Calculated properties

crystal & functional & remark & rate constant k_ex(25 °C) per path for exchange with a surface atom [s⁻¹] & rate constant k_ex(100 °C) per path for exchange with a surface atom [s⁻¹] & rate constant k_ex(250 °C) per path for exchange with a surface atom [s⁻¹] & rate constant k_ex(400 °C) per path for exchange with a surface atom [s⁻¹] \\
\hline
Cr monomer on Al(110) & transition-state theory on RPBE with r2SCAN+rVV10's prefactor & the same calculation in r2SCAN+rVV10 missed its lab check on barriers; the adatom is metastable, as it's lower once it enters or rearranges the surface; the prefactor is assumed, and may be tenfold off & 9.9e+07 & 8e+08 & 8.8e+09 & 3.3e+10 \\
single W adatom on one layer of pseudomorphic Ru on Mo(110) & transition-state theory on RPBE & not checked against measurements; probably depends on the cell's size; the added element's arrangement is assumed; the prefactor is assumed, and may be tenfold off & 330000 & 1.2e+07 & 7.9e+08 & 8.5e+09 \\